Relaxed structures from a DFT study of these cases:
- a Si dangling bond (backed by three N) with As in place of the Si near the interface of SiO2 on Si3N4
- a Si dangling bond (backed by three N) near the interface of SiO2 on Si3N4

They can include metastable forms and reference structures, such as a clean host or a free molecule. Learned potentials proposed many of the starting structures, and made any amorphous part.

A periodic cell (AsH10N81O75Si96), relaxed in HSE06:
263
Lattice="11.3 0 0 0 11.3 0 0.0291 0.0511 25.4063" pbc="T T T"
O 6.296 10.152 0.145
Si 6.859 8.632 0.247
Si 3.208 9.733 0.311
O 10.487 10.594 0.327
O 9.005 5.901 0.362
N 1.786 6.481 0.356
N 10.71 7.875 0.438
Si 9.624 2.263 0.701
O 4.992 5.927 0.795
N 4.186 8.374 0.818
N 1.669 9.273 0.882
O 11.072 2.96 0.954
Si 1.144 2.037 1.067
Si 6.123 4.803 1.085
N 3.77 11.151 1.088
N 8.29 3.105 1.3
Si 3.473 3.843 1.334
Si 5.501 10.918 1.288
Si 10.002 6.621 1.412
N 6.26 1.045 1.627
O 2.548 2.554 1.685
N 5.082 3.521 1.73
N 9.256 0.881 1.831
N 6.618 7.972 1.834
Si 10.612 11.137 1.885
N 11.197 5.518 2.01
Si 1.516 6.145 1.978
Si 7.767 1.606 2.082
N 0.669 0.892 2.216
N 2.707 4.974 2.344
N 7.104 5.29 2.432
Si 5.024 8.426 2.379
Si 1.295 9.203 2.579
Si 5.51 2.164 2.729
Si 8.027 3.902 2.81
N 5.193 10.066 2.804
N 9.14 7.114 2.898
H 10.263 9.062 2.94
N 10.973 9.78 2.854
Si 3.743 11.031 2.88
Si 7.386 6.93 2.955
N 1.464 7.554 3.088
N 7.067 2.554 3.419
Si 10.972 4.621 3.459
H 3.604 6.911 3.482
N 2.372 10.198 3.51
N 4.297 1.271 3.636
N 0.867 3.428 3.743
N 9.483 3.851 3.743
N 4.395 7.498 3.694
Si 0.7 1.696 3.83
Si 2.369 4.246 3.851
H 9.722 1.879 4.107
N 10.457 1.28 4.447
Si 9.643 6.716 4.531
N 11.149 5.997 4.646
N 6.814 7.386 4.582
N 2.404 5.672 4.735
Si 1.329 6.92 4.731
N 1.95 1.146 4.905
N 3.421 3.531 4.993
Si 3.511 1.868 5.107
N 8.422 5.555 5.108
Si 1.89 10.722 5.104
H 7.414 2.461 5.201
Si 5.233 7.214 5.162
Si 9.022 4.024 5.46
N 0.32 10.407 5.667
Si 10.278 0.302 5.777
N 9.255 7.774 5.845
Si 7.775 6.848 5.92
N 8.061 2.708 5.959
Si 3.3 4.99 5.961
N 4.856 5.675 6.026
N 1.839 7.686 6.226
N 3.061 10.113 6.234
N 8.915 10.673 6.27
H 10.828 5.017 6.377
N 5.056 8.293 6.56
N 4.199 1.544 6.66
N 10.157 4.314 6.663
Si 3.332 8.506 6.807
As 4.608 11.01 6.793
Si 9.29 9.078 6.891
N 10.722 0.842 7.315
N 2.277 5.157 7.372
Si 5.787 5.265 7.432
N 6.993 6.551 7.394
Si 0.35 10.631 7.373
Si 7.468 2.486 7.549
N 6.064 3.539 7.65
Si 1.824 6.775 7.75
N 7.688 9.156 7.735
Si 7.981 10.888 7.745
N 6.787 0.857 7.904
Si 6.326 8.128 7.858
N 10.753 9.276 7.945
N 1.629 0.203 8.118
Si 4.677 2.533 8.077
Si 10.251 3.788 8.247
N 0.583 3.149 8.265
N 3.166 7.667 8.329
Si 0.533 1.484 8.401
N 8.926 2.706 8.504
Si 1.957 4.051 8.628
N 4.24 10.82 8.687
N 3.267 3.076 8.871
N 4.906 5.531 8.852
N 0.579 6.941 8.942
Si 5.656 0.36 9.245
N 8.874 11.158 9.182
Si 0.242 8.599 9.292
Si 4.303 7.003 9.444
Si 2.609 10.962 9.387
N 5.622 8.133 9.467
Si 9.413 1.45 9.576
N 10.223 4.845 9.596
H 5.278 4.969 9.608
N 5.097 1.854 9.703
N 1.696 9.544 9.843
N 11.092 1.255 9.96
H 9.377 4.82 10.143
N 1.712 4.823 10.159
Si 0.248 5.731 10.204
N 6.474 10.643 10.3
Si 3.564 2.287 10.406
N 2.413 0.983 10.642
Si 8.057 11.175 10.676
Si 5.877 9.132 10.842
N 10.915 8.68 10.886
N 8.45 1.57 10.974
N 3.87 6.481 11.034
H 8.809 7.043 11.031
Si 2.93 5.013 11.347
Si 0.664 0.848 11.355
Si 1.189 9.208 11.446
N 3.67 3.466 11.704
N 11.174 6.25 11.837
Si 9.982 7.538 11.763
O 7.061 8.738 11.917
N 4.484 9.161 11.91
N 8.717 10.752 12.227
Si 3.773 7.628 12.313
N 0.966 10.67 12.26
N 2.048 8.01 12.387
Si 9.095 1.164 12.484
N 10.8 1.583 12.583
O 2.236 5.412 12.774
O 5.606 4.732 12.933
Si 1.161 6.615 12.927
Si 7.452 9.931 12.995
N 6.102 11.054 13.025
Si 4.531 3.525 13.247
N 9.616 8.161 13.315
Si 4.627 10.233 13.307
H 10.186 8.974 13.519
O 3.282 11.117 13.504
O 5.417 2.234 13.582
O 8.05 1.635 13.659
N 4.663 7.047 13.75
Si 1.722 10.741 13.781
Si 6.52 1.14 13.944
Si 6.014 5.956 13.911
O 7.461 6.747 13.888
Si 0.125 1.873 14.124
O 1.178 3.086 14.202
O 0.85 6.887 14.506
Si 8.417 7.936 14.515
O 0.951 0.566 14.607
O 3.599 3.722 14.605
N 7.579 9.438 14.644
O 1.535 9.425 14.667
N 4.861 9.542 14.89
O 10.255 2.128 15.185
Si 4.529 7.915 15.239
O 6.205 5.158 15.319
Si 2.246 3.29 15.417
O 6.406 0.528 15.458
Si 1.545 8.024 15.45
Si 6.296 10.19 15.621
O 3.062 7.629 15.827
O 9.118 7.758 15.956
O 2.422 1.879 16.249
O 5.645 7.396 16.323
O 1.542 4.372 16.452
Si 6.341 5.967 16.708
Si 10.247 1.981 16.786
O 10.515 5.802 16.831
O 0.833 8.247 16.873
O 8.759 1.549 17.165
Si 9.307 6.79 17.233
O 6.161 9.968 17.233
O 0.093 0.963 17.271
O 7.833 6.096 17.329
Si 1.698 0.898 17.375
Si 0.219 4.666 17.389
O 10.586 3.368 17.498
O 1.973 10.577 17.489
O 5.483 5.126 17.744
Si 1.223 9.253 18.097
O 4.693 2.797 18.392
Si 7.983 1.788 18.549
O 7.285 3.249 18.597
Si 5.844 10.771 18.611
O 6.848 0.698 18.705
O 2.274 1.571 18.734
Si 5.813 3.913 18.741
O 9.662 7.512 18.654
O 11.097 9.692 18.733
O 4.392 0.167 18.759
O 0.593 5.074 18.892
Si 3.836 1.643 19.138
O 2.098 8.4 19.191
Si 9.981 8.843 19.544
O 9.056 1.496 19.711
O 8.564 9.572 19.778
O 6.04 9.837 19.925
O 5.75 4.634 20.178
O 3.836 6.566 20.214
Si 0.737 4.964 20.492
Si 2.502 7.469 20.475
O 3.921 2.103 20.683
O 1.84 3.808 20.729
O 1.31 6.436 20.909
Si 7.37 9.841 20.855
Si 4.84 5.615 21.082
O 10.604 8.745 21.052
Si 8.969 0.987 21.243
O 10.651 4.543 21.281
Si 3.133 3.241 21.514
O 7.665 11.323 21.492
O 10.235 0.058 21.613
O 2.863 8.451 21.723
O 8.962 2.404 22.032
O 3.996 4.539 21.958
O 5.786 6.536 21.985
O 7.26 8.712 22.011
Si 10.832 9.954 22.14
O 1.109 10.259 22.373
Si 10.036 3.553 22.453
O 2.656 2.468 22.824
Si 6.802 7.407 22.879
O 11.28 2.693 22.999
Si 2.177 9.202 22.968
O 8.081 6.492 23.284
O 10.122 9.46 23.501
Si 1.399 2.95 23.684
O 9.316 4.333 23.68
O 1.445 4.628 23.754
O 1.264 8.147 23.8
O 3.665 6.551 24.018
O 3.208 9.825 24.066
Si 8.325 5.365 24.436
N 6.102 7.792 24.397
Si 2.529 5.512 24.592
H 9.534 1.836 24.733
O 1.488 1.901 24.915
O 6.916 4.768 25.023
Si 4.698 7.171 25.141
Si 9.949 9.273 25.091
O 3.342 4.245 25.194
Si 1.065 7.997 25.391
O 8.431 8.889 25.359

A periodic cell (AsH10N81O75Si96, charge -1, net moment 1 μB), relaxed in HSE06:
263
Lattice="11.3 0 0 0 11.3 0 0.0291 0.0511 25.4063" pbc="T T T"
Si 1.046 7.971 -0.002
O 6.314 10.175 0.132
Si 6.867 8.653 0.253
Si 3.22 9.758 0.313
O 10.491 10.614 0.329
O 9.035 5.917 0.356
N 1.799 6.509 0.371
N 10.72 7.897 0.447
Si 9.645 2.291 0.702
O 5.006 5.957 0.785
N 4.202 8.403 0.823
O 11.09 2.996 0.949
N 1.682 9.298 0.885
Si 1.155 2.065 1.066
Si 6.14 4.837 1.074
N 3.787 11.181 1.067
N 8.31 3.137 1.284
Si 3.484 3.877 1.33
Si 5.515 10.953 1.267
Si 10.017 6.64 1.425
N 6.276 1.084 1.585
O 2.562 2.585 1.66
N 5.1 3.559 1.698
N 9.271 0.911 1.828
N 6.633 7.999 1.84
Si 10.628 11.164 1.889
N 11.217 5.545 2.021
Si 1.535 6.175 1.999
Si 7.779 1.637 2.064
N 0.682 0.919 2.21
N 2.722 4.998 2.35
N 7.123 5.316 2.419
Si 5.044 8.465 2.392
Si 1.319 9.234 2.591
Si 5.522 2.204 2.69
Si 8.046 3.927 2.803
N 5.22 10.112 2.785
N 9.152 7.129 2.904
N 10.992 9.807 2.853
Si 3.765 11.077 2.873
Si 7.396 6.95 2.966
H 10.284 9.091 2.963
N 1.487 7.585 3.108
N 7.075 2.582 3.393
Si 10.992 4.64 3.47
H 3.564 7.044 3.516
N 2.402 10.234 3.495
N 4.291 1.345 3.567
N 0.885 3.445 3.741
N 9.503 3.862 3.734
N 4.418 7.54 3.707
Si 0.723 1.71 3.841
Si 2.385 4.27 3.863
H 9.734 1.85 4.124
N 10.486 1.27 4.456
Si 9.656 6.721 4.542
N 6.822 7.389 4.589
N 2.422 5.699 4.743
N 11.17 6.017 4.652
Si 1.352 6.952 4.769
N 1.978 1.16 4.899
N 3.426 3.547 4.999
Si 3.545 1.879 5.096
N 8.432 5.553 5.099
Si 1.946 10.733 5.119
H 7.416 2.465 5.194
Si 5.239 7.23 5.186
Si 9.03 4.02 5.457
N 0.376 10.394 5.678
Si 10.321 0.28 5.787
N 8.069 2.704 5.946
Si 7.783 6.841 5.927
N 9.262 7.767 5.851
Si 3.314 5.003 5.971
N 4.872 5.682 6.036
N 3.146 10.13 6.202
N 1.874 7.714 6.263
N 8.945 10.661 6.263
As 4.831 11.016 6.268
H 10.84 5.014 6.379
N 4.294 1.522 6.597
N 5.088 8.306 6.582
N 10.172 4.305 6.653
Si 3.379 8.577 6.889
Si 9.303 9.072 6.9
N 10.76 0.821 7.319
N 2.286 5.16 7.373
Si 5.801 5.241 7.442
N 7.007 6.534 7.399
Si 0.384 10.607 7.393
Si 7.469 2.451 7.539
N 6.08 3.518 7.653
N 7.708 9.146 7.732
Si 7.986 10.885 7.736
Si 1.852 6.782 7.767
N 6.784 0.825 7.865
Si 6.35 8.116 7.88
N 10.759 9.255 7.945
Si 4.701 2.466 8.054
N 1.65 0.163 8.167
N 0.601 3.125 8.25
Si 10.269 3.759 8.233
Si 0.564 1.456 8.42
N 3.193 7.656 8.365
N 8.938 2.687 8.484
Si 1.976 4.029 8.611
N 3.279 3.039 8.834
N 4.91 5.497 8.859
N 0.585 6.918 8.948
N 4.192 10.577 8.993
Si 5.545 0.226 9.199
N 8.891 11.153 9.167
Si 0.214 8.57 9.307
Si 2.622 10.881 9.449
Si 4.332 6.975 9.461
N 5.675 8.066 9.492
Si 9.419 1.442 9.567
N 10.235 4.816 9.585
H 5.266 4.911 9.603
N 5.078 1.771 9.657
N 1.625 9.505 9.873
N 11.088 1.258 9.967
H 9.391 4.773 10.136
N 1.725 4.795 10.15
Si 0.259 5.701 10.197
N 6.502 10.615 10.271
Si 3.557 2.239 10.374
Si 8.054 11.166 10.649
N 2.372 0.986 10.683
Si 5.848 9.141 10.819
N 10.86 8.623 10.898
N 8.449 1.562 10.964
N 3.874 6.459 11.047
H 8.772 6.949 11.083
Si 2.939 4.986 11.336
Si 0.667 0.842 11.354
Si 1.132 9.172 11.464
N 3.692 3.443 11.676
N 11.171 6.198 11.844
Si 9.957 7.47 11.777
O 7.025 8.725 11.923
N 4.47 9.139 11.926
N 8.703 10.738 12.214
Si 3.757 7.614 12.315
N 0.926 10.642 12.271
N 2.025 7.981 12.399
Si 9.087 1.145 12.469
N 10.787 1.568 12.587
O 2.239 5.377 12.768
O 5.606 4.721 12.938
Si 1.158 6.574 12.927
Si 7.43 9.923 12.972
N 6.081 11.046 13.024
Si 4.528 3.509 13.223
N 9.612 8.118 13.327
Si 4.608 10.218 13.301
H 10.163 8.953 13.489
O 3.258 11.091 13.519
O 5.416 2.228 13.588
O 8.045 1.619 13.654
N 4.644 7.029 13.765
Si 1.695 10.719 13.779
Si 6.514 1.128 13.934
Si 5.997 5.946 13.918
O 7.444 6.736 13.912
Si 0.114 1.856 14.119
O 1.168 3.07 14.196
O 0.856 6.845 14.516
Si 8.403 7.933 14.515
O 0.939 0.553 14.617
O 3.593 3.708 14.589
N 7.574 9.437 14.632
O 1.501 9.406 14.674
N 4.853 9.535 14.895
O 10.254 2.13 15.191
Si 4.521 7.911 15.242
O 6.187 5.148 15.332
Si 2.241 3.281 15.399
Si 1.535 8.002 15.446
O 6.402 0.524 15.455
Si 6.293 10.186 15.607
O 3.054 7.631 15.841
O 9.095 7.764 15.969
O 2.421 1.878 16.248
O 5.634 7.395 16.336
O 1.534 4.365 16.438
Si 6.331 5.967 16.711
Si 10.249 1.982 16.787
O 10.502 5.8 16.833
O 0.828 8.228 16.878
O 8.759 1.551 17.166
Si 9.294 6.791 17.235
O 6.168 9.97 17.228
O 0.091 0.964 17.281
O 7.823 6.09 17.338
Si 1.697 0.895 17.367
Si 0.217 4.666 17.377
O 10.585 3.368 17.506
O 1.97 10.573 17.483
O 5.476 5.132 17.758
Si 1.225 9.245 18.087
O 4.695 2.801 18.402
Si 7.984 1.792 18.548
O 7.287 3.253 18.6
Si 5.849 10.774 18.6
O 6.85 0.704 18.708
O 2.276 1.565 18.73
Si 5.815 3.918 18.747
O 9.655 7.509 18.661
O 11.102 9.685 18.732
O 4.396 0.169 18.757
O 0.604 5.082 18.877
Si 3.836 1.643 19.138
O 2.108 8.406 19.187
Si 9.982 8.843 19.544
O 9.06 1.503 19.71
O 8.569 9.583 19.774
O 6.045 9.844 19.92
O 5.761 4.639 20.186
O 3.849 6.578 20.217
Si 0.744 4.972 20.477
Si 2.511 7.478 20.472
O 3.916 2.104 20.684
O 1.848 3.817 20.719
Si 7.375 9.852 20.849
O 1.317 6.442 20.898
Si 4.852 5.626 21.086
O 10.601 8.75 21.055
Si 8.976 0.996 21.241
O 10.655 4.553 21.261
Si 3.137 3.252 21.511
O 7.67 11.335 21.488
O 10.241 0.065 21.61
O 2.865 8.456 21.724
O 8.973 2.414 22.028
O 4.002 4.55 21.954
O 5.8 6.544 21.99
O 7.263 8.726 22.005
Si 10.836 9.96 22.141
Si 10.045 3.571 22.443
O 1.114 10.263 22.366
O 2.662 2.493 22.828
Si 6.811 7.425 22.885
O 11.294 2.72 22.985
Si 2.182 9.209 22.972
O 8.1 6.522 23.284
O 10.13 9.475 23.506
Si 1.406 2.98 23.689
O 9.324 4.358 23.661
O 1.448 4.658 23.756
O 1.266 8.161 23.807
O 3.666 6.586 24.018
O 3.215 9.835 24.062
Si 8.345 5.392 24.434
N 6.11 7.816 24.396
Si 2.531 5.546 24.599
H 9.562 1.861 24.733
O 1.485 1.921 24.908
O 6.932 4.803 25.01
Si 4.702 7.203 25.143
Si 9.958 9.291 25.1
O 3.348 4.279 25.188
O 8.44 8.899 25.353

A periodic cell (AsH10N81O75Si96, charge -2), relaxed in HSE06:
263
Lattice="11.3 0 0 0 11.3 0 0.0291 0.0511 25.4063" pbc="T T T"
Si 1.052 7.99 0.022
O 6.316 10.194 0.146
O 9.061 5.926 0.35
Si 6.867 8.677 0.265
O 10.497 10.62 0.324
N 1.806 6.527 0.384
Si 3.227 9.788 0.357
N 10.723 7.907 0.454
Si 9.661 2.299 0.691
O 5.017 5.989 0.765
N 4.213 8.429 0.846
O 11.102 3.008 0.933
N 1.687 9.309 0.908
Si 6.153 4.872 1.046
Si 1.162 2.068 1.057
N 3.794 11.189 1.12
N 8.328 3.154 1.255
Si 3.494 3.895 1.308
Si 5.511 10.981 1.281
Si 10.029 6.647 1.436
N 6.288 1.117 1.534
O 2.569 2.604 1.609
N 5.122 3.597 1.631
N 9.279 0.923 1.813
N 6.647 8.01 1.848
Si 10.637 11.171 1.888
Si 7.784 1.655 2.037
N 11.229 5.553 2.023
Si 1.552 6.178 2.015
N 0.687 0.924 2.199
N 2.735 4.995 2.348
N 7.14 5.331 2.393
Si 5.068 8.494 2.417
Si 5.527 2.251 2.626
Si 1.334 9.244 2.618
Si 8.059 3.938 2.779
N 5.279 10.137 2.807
N 9.16 7.129 2.913
N 10.999 9.814 2.852
Si 7.402 6.953 2.971
H 10.29 9.106 2.993
Si 3.828 11.103 2.996
N 1.5 7.583 3.128
N 7.08 2.605 3.358
N 4.284 1.459 3.466
Si 11.002 4.634 3.466
H 3.509 7.181 3.53
N 2.43 10.22 3.512
N 0.889 3.436 3.717
N 9.507 3.862 3.72
N 4.426 7.555 3.715
Si 0.722 1.704 3.844
Si 2.402 4.241 3.859
H 9.716 1.822 4.113
N 10.478 1.26 4.45
Si 9.662 6.709 4.551
N 6.813 7.369 4.593
N 2.429 5.671 4.745
N 11.174 6.003 4.656
Si 1.362 6.926 4.79
N 1.963 1.159 4.892
N 3.418 3.502 4.997
Si 3.585 1.803 5.084
N 8.436 5.541 5.099
Si 1.979 10.731 5.135
H 7.391 2.466 5.191
Si 5.227 7.201 5.198
Si 9.026 4.002 5.446
N 0.381 10.39 5.672
Si 10.329 0.263 5.783
N 8.051 2.696 5.938
Si 7.78 6.825 5.929
N 9.26 7.753 5.855
Si 3.318 4.949 5.966
N 4.876 5.64 6.035
As 4.7 11.04 5.995
N 1.869 7.673 6.286
N 3.079 10.085 6.286
N 8.945 10.648 6.26
H 10.855 4.969 6.361
N 4.296 1.544 6.623
N 10.176 4.272 6.64
N 5.069 8.25 6.604
Si 3.375 8.555 6.936
Si 9.302 9.062 6.902
N 10.764 0.804 7.319
N 2.29 5.125 7.378
Si 5.803 5.218 7.446
N 7.009 6.514 7.402
Si 0.4 10.591 7.383
Si 7.459 2.43 7.537
N 6.089 3.505 7.681
N 7.701 9.128 7.727
Si 7.966 10.869 7.721
Si 1.852 6.743 7.775
N 6.783 0.815 7.877
Si 6.34 8.098 7.873
N 10.764 9.241 7.941
Si 4.702 2.446 8.064
N 1.649 0.151 8.189
Si 10.267 3.737 8.225
N 0.598 3.107 8.261
Si 0.561 1.438 8.424
N 3.18 7.617 8.4
N 8.938 2.666 8.475
Si 1.977 4.004 8.619
N 3.281 3.026 8.861
N 4.915 5.473 8.868
N 0.575 6.893 8.953
N 4.193 10.518 9.068
Si 5.532 0.202 9.178
N 8.891 11.127 9.154
Si 0.209 8.548 9.301
Si 9.417 1.417 9.55
Si 4.334 6.946 9.47
N 5.675 8.037 9.495
Si 2.624 10.851 9.46
N 10.225 4.796 9.582
H 5.275 4.881 9.605
N 5.072 1.741 9.673
N 1.613 9.484 9.882
N 11.081 1.242 9.971
H 9.381 4.74 10.131
N 1.716 4.777 10.16
Si 0.248 5.679 10.197
N 6.502 10.602 10.262
Si 3.556 2.214 10.384
Si 8.051 11.146 10.63
N 2.364 0.968 10.706
Si 5.814 9.145 10.796
N 10.847 8.6 10.896
N 8.447 1.541 10.951
N 3.873 6.437 11.063
H 8.756 6.927 11.092
Si 0.665 0.825 11.349
Si 2.931 4.968 11.342
Si 1.115 9.152 11.466
N 3.688 3.428 11.69
Si 9.947 7.449 11.774
N 11.157 6.176 11.851
O 6.987 8.716 11.92
N 4.448 9.129 11.934
N 8.689 10.72 12.207
Si 3.745 7.601 12.316
N 0.905 10.622 12.279
N 2.011 7.964 12.408
Si 9.079 1.125 12.455
N 10.777 1.552 12.589
O 2.228 5.36 12.777
O 5.611 4.713 12.947
Si 1.146 6.557 12.93
Si 7.406 9.913 12.955
N 6.062 11.042 13.026
Si 4.527 3.503 13.224
N 9.609 8.108 13.324
Si 4.59 10.211 13.297
H 10.136 8.965 13.455
O 3.241 11.083 13.532
O 8.042 1.603 13.647
O 5.415 2.227 13.605
N 4.64 7.02 13.773
Si 1.677 10.707 13.78
Si 6.511 1.119 13.93
Si 5.994 5.942 13.921
O 7.443 6.729 13.92
Si 0.108 1.847 14.113
O 1.173 3.054 14.185
O 0.849 6.831 14.525
Si 8.399 7.935 14.51
O 0.924 0.542 14.625
O 3.595 3.709 14.596
N 7.562 9.433 14.623
O 1.488 9.398 14.685
N 4.842 9.532 14.898
O 10.262 2.151 15.197
Si 4.515 7.907 15.242
O 6.185 5.149 15.341
Si 2.239 3.279 15.388
Si 1.529 7.991 15.448
O 6.402 0.519 15.454
Si 6.285 10.182 15.598
O 3.049 7.623 15.844
O 9.088 7.773 15.97
O 2.418 1.88 16.248
O 5.628 7.4 16.343
O 1.525 4.365 16.425
Si 6.328 5.974 16.713
Si 10.253 1.996 16.789
O 10.494 5.804 16.834
O 0.834 8.221 16.889
O 8.76 1.572 17.162
Si 9.29 6.801 17.235
O 6.164 9.973 17.225
O 0.09 0.973 17.288
O 7.82 6.099 17.346
Si 1.696 0.9 17.367
Si 0.218 4.676 17.373
O 10.591 3.377 17.522
O 1.97 10.579 17.482
O 5.475 5.142 17.765
Si 1.23 9.248 18.088
O 4.697 2.813 18.408
Si 7.987 1.802 18.546
O 7.287 3.263 18.611
Si 5.851 10.783 18.593
O 6.852 0.713 18.695
O 2.277 1.57 18.73
O 9.654 7.52 18.662
O 11.105 9.692 18.73
O 4.4 0.182 18.758
Si 5.816 3.931 18.755
O 0.624 5.107 18.865
Si 3.836 1.654 19.142
O 2.118 8.427 19.198
Si 9.985 8.854 19.546
O 9.066 1.506 19.701
O 8.574 9.598 19.773
O 6.05 9.859 19.916
O 5.767 4.658 20.19
O 3.861 6.607 20.232
Si 0.756 4.993 20.467
Si 2.519 7.504 20.489
O 3.916 2.118 20.686
O 1.863 3.84 20.706
Si 7.378 9.87 20.848
O 1.325 6.462 20.896
Si 4.863 5.648 21.096
O 10.607 8.763 21.055
Si 8.985 1.01 21.238
O 10.662 4.572 21.235
O 7.673 0.056 21.481
Si 3.143 3.273 21.513
O 10.244 0.073 21.61
O 2.864 8.48 21.742
O 8.984 2.435 22.011
O 4.01 4.569 21.954
O 5.819 6.56 21.996
O 7.263 8.748 22.003
Si 10.84 9.969 22.151
Si 10.055 3.594 22.427
O 1.116 10.277 22.377
O 2.664 2.52 22.827
Si 6.819 7.452 22.898
O 11.307 2.747 22.96
Si 2.186 9.23 23.002
O 8.121 6.566 23.285
O 10.126 9.481 23.505
O 9.332 4.391 23.632
Si 1.407 3.004 23.692
O 1.444 4.685 23.753
O 1.264 8.181 23.825
O 3.657 6.629 24.017
O 3.213 9.858 24.092
Si 8.366 5.423 24.426
N 6.107 7.849 24.396
Si 2.529 5.577 24.6
H 9.585 1.87 24.72
O 1.47 1.922 24.888
O 6.947 4.842 24.981
Si 4.697 7.243 25.149
Si 9.96 9.296 25.106
O 3.354 4.31 25.164
O 8.44 8.908 25.346
